First-principles data

Compound	System	Method	Remark	Result
a free-standing (010) film of 6 cation layers cut from antipolar orthorhombic (Pbca) Hf0.5Zr0.5O2	indexed on a 10.0 × 5.2 × 5.1 Å cell, Hf and Zr in alternate planes, with 2 HF taken up on each face per 51 Å² cell	r2SCAN on r2SCAN+rVV10 geometries	not checked against measurements	γ_surf (mean of both faces, relative to the crystal and free HF at 0 K) 0.11 J m⁻²; total energy referenced to the bulk monoclinic (P21/c) crystal and isolated HF molecules at T = 0 K 70.6 meV per cation; bulk energy of the parent phase with respect to monoclinic P21/c bulk 40.9 meV per cation
unsupported 3-cation-layer HfO₂ (111) slab cleaved from the monoclinic P21/c phase	4 O replaced by 2 F apiece on each surface per 49 Å² cell	PBEsol on r2SCAN+rVV10 geometries	not checked against measurements	γ_surf (mean of both faces, relative to the crystal and free HF and H2O at 0 K) -0.66 J m⁻²; E_rel w.r.t. bulk monoclinic P21/c, HF(g) and H₂O(g) at 0 K -334.5 meV per cation; reaction energy ΔE_r of the pristine film with HF, releasing H₂O, per O replaced by 2 F (negative if favourable) -1.551 eV